{"formula": "monoclinic Pt3Si", "case": "+1.5% (001) biaxial strain", "xc": "r²SCAN-L", "density of states within about 0.2 eV of the Fermi level [states/eV per atom]": 0.215}
{"formula": "tetragonal Ti5Ru3", "sg": "P4/mmm", "case": "+0.8% (100) biaxial strain", "xc": "hybrid DFT (HSE06)", "density of states within about 0.2 eV of the Fermi level [states/eV per atom]": 0.518}